According to PBEsol on r2SCAN+rVV10 geometries, an unsupported 2-cation-layer (001) slab cleaved from ferroelectric o-ZrO2 (Pca21) (polar axis c, in-plane lattice relaxed, with areas as cut, bare, faces named by its polarization as cut) (remark: not checked against measurements; the film left that phase as it relaxed, and what it became depends on the search) has a surface excess energy per unit area relative to the parent crystal, averaged over both sides of 0.705 J/m2, an energy with respect to the bulk monoclinic (P21/c) phase of 639.5 meV per cation and a vacuum level difference between the polar faces (positive minus negative) of 0.00 eV. According to PBEsol on r2SCAN+rVV10 geometries, an unsupported 8-cation-layer (011) slab cleaved from ferroelectric o-HfO2 (Pca21) (polar axis c, with 5 H2O taken up on each face per 37 Å² cell) (remark: not checked against measurements; includes the effect of the field from its faces' net charge) has a surface excess energy per unit area relative to the parent crystal and gaseous H2O at 0 K, averaged over both sides of -0.742 J/m2 and a ΔE vs. bulk m-phase (P21/c) and free H2O at 0 K of -155.0 meV per cation. According to HSE06 on r2SCAN+rVV10 geometries, an unsupported 8-cation-layer (001) slab cleaved from ferroelectric o-Hf0.5Zr0.5O2 (Pca21) (polar axis c, Hf and Zr in alternate planes, with 2 H2O taken up on each face per 26 Å² cell, faces named by its polarization as cut) (remark: not checked against measurements; the film left that phase as it relaxed, and what it became depends on the search) has a surface excess energy per unit area relative to the parent crystal and gaseous H2O at 0 K, averaged over both sides of -0.198 J/m2 and a ΔE vs. bulk m-phase (P21/c) and free H2O at 0 K of 26.3 meV per cation.